When Al replacing Zr paired with N replacing O in monoclinic zirconium(IV) oxide [P21/c] (charge +1, spin 1/2, on the O site with 3 Zr at a mean 2.09 Å, about C1 symmetry, nucleus: Zr with 6 O at 2.03 to 2.30 Å and 1 N at 2.24 Å, 2.24 Å from the atom with the most spin) is calculated with PBEsol on HSE06 geometries (remark: this charge is never the stable one; the isotropic part is numerically unsure by about 3 MHz; the isotropic part lacks core polarization), the ⁹¹Zr isotropic hyperfine coupling constant is 7.45 MHz.